The reaction [C6H5O]* + MoO2Cl2 → Cl* + [C6H5O]MoO2Cl at a full inhibitor layer of phenol (bound by phenol + OH* → C6H5O* + H2O; 4.1 per nm²), less one molecule per cell, on amorphous SiO2 with 4.1 OH per nm² (1.45 nm² cell) was studied in r2SCAN+rVV10 (remark: one patch of a glass that a learned potential made; the slab has a lower form), where its Bader net atomic charge of the reacting Si at the saddle point equals 3.31 e, its Bader net atomic charge of the reacting O at the saddle point equals -1.36 e, its Bader net atomic charge of the reacting Mo at the saddle point equals 2.50 e and its Bader net atomic charge of the reacting Cl at the saddle point equals -0.65 e.